First-principles data

1. BiFTe (P63mc), ε_biax = +2% in the (0001) plane, all other strains zero: GGA-PBEsol calculated Eg 1.04 eV
2. CaCl4Sn (C2/m): DFT-LDA volume 26.3 Å3/atom
3. BaCu2P2Zn (P-3m1): GGA-PBEsol volume 17.4 Å3/atom
4. AlAs4In4P (R3m), under uniaxial strain of -2% in the [11-20] direction: r²SCAN volume 26.5 Å3/atom
5. BaSc2Se5Zn (I4/mcm): r²SCAN orientationally averaged effective hole mass (harmonic average) 0.557 m₀
6. CdMgS2 (P3m1): AM05 calculated Eg 2.07 eV
7. Al6Cu2Pt3Rh (I4mm), under biaxial strain of -1% in the (001) plane: r2SCAN+D3(BJ) DOS near EF (about ±0.4 eV) 0.325 states/eV per atom, E_strain 1.566 meV per atom, avg. in-plane stress (+ = tension) -1.803 GPa
8. S2SeY2 (Immm), +2.25% [010]/[100] shear strain: HSE calculated Eg 2.77 eV